First-principles data

Task: estimate the HSE06 result for the Hf-Ti pair (Hf_Zr–Ti_Zr) in monoclinic ZrO2 (charge -2, spin 1, about C1 symmetry, nucleus: O with 3 Zr at 2.11 to 2.20 Å and 1 Ti at 2.26 Å, 2.26 Å from the atom with the most spin).
Answer: principal component of A(¹⁷O) with the smallest absolute value 0.29 MHz, oxygen-17 hyperfine interaction tensor eigenvalue with the middle absolute value 2.29 MHz, ¹⁷O HFC principal value Aii (greatest in magnitude) 3.47 MHz and core contribution to the ¹⁷O Fermi contact term 0.36 MHz

Task: estimate the HSE06 result for La on Hf's site next to Zr on Hf's site in monoclinic HfO2 (P21/c) (charge +2, spin 3/2, about C1 symmetry, nucleus: O with 3 Hf at 2.13 to 2.28 Å and 1 O at 2.37 Å, with the most spin).
Answer: principal component of A(¹⁷O) with the smallest absolute value 25.1 MHz, oxygen-17 hyperfine interaction tensor eigenvalue with the middle absolute value 25.2 MHz, ¹⁷O HFC principal value Aii (greatest in magnitude) -95.6 MHz and core contribution to the ¹⁷O Fermi contact term 34.2 MHz